First-principles data

V2SI2 (I4mm) by r²SCAN+rVV10 -> maximum magnetic moment on an individual atom 2.22 μB, volume magnetization μ_0M 0.00 T